First-principles data

Task: estimate the vdW-DF3-opt2 result for tetragonal rubidium lanthanum rhenium nitride Rb2LaReN4 [#82].
Answer: electron effective mass 0.63 m_e